DFT results

HfZrO4 [P21/m] | r²SCAN | lowest zone-centre optic mode frequency (negative when imaginary): 17.65 cm^-1 | average ε∞: 2.950 | polarization-averaged long-wavelength refractive index: 1.718
intermetallic Ag₅CuSn₂ [Pmm2] | MACE-MPA-0 (machine-learned potential) | lowest zone-centre optic mode frequency (negative when imaginary): 46.28 cm^-1
CuPt-ordered Ga2PAs [R3m] | PBE+D3(BJ) | lowest zone-centre optic mode frequency (negative when imaginary): 69.60 cm^-1
ZrWN₂ (zirconium tungsten nitride) [P-3m1] | MACE-MPA-0 (machine-learned potential) | lowest zone-centre optic mode frequency (negative when imaginary): 104.8 cm^-1
2H-WSe2 [P63/mmc] | PBE+D3(BJ) | lowest zone-centre optic mode frequency (negative when imaginary): 26.55 cm^-1 | average ε∞: 13.08 | polarization-averaged long-wavelength refractive index: 3.617; vs lab value: refractive index 4.5 (at 589 nm, only one index listed)
orthorhombic tridymite (SiO2) [C2221], +0.8% uniaxial strain along [100] | non-SCC DFTB (tight binding) | lowest zone-centre optic mode frequency (negative when imaginary): 54.92 cm^-1
Hf4ZrW3C8 [Cm] | SevenNet-0 (machine-learned potential) | lowest zone-centre optic mode frequency (negative when imaginary): 35.74 cm^-1
orthorhombic CaCl₂ [Pnnm], +2.4% (010) biaxial strain, out-of-plane dimension fixed | GGA-PBE | lowest zone-centre optic mode frequency (negative when imaginary): 33.41 cm^-1 | average ε∞: 2.682 | polarization-averaged long-wavelength refractive index: 1.638; vs lab value: unstrained CaCl2 (Pnnm): refractive index 1.52 (at 589 nm, 298 K)